At the r²SCAN level, monoclinic Gd<sub>4</sub>NCl<sub>5</sub> (space group No. 12) shows a hole effective mass along the b axis of 0.15 mₑ, a hole effective mass at 2° from the c axis of 1.7 mₑ and a hole eff. mass (2° from bc-plane normal) of 20 mₑ.
At the r²SCAN level, ternary skutterudite Ge3Ir2Se3 (space group R-3) shows an effective mass of holes in the a–b plane of 0.17 mₑ and a m*<sub>h</sub>,∥c of 0.18 mₑ.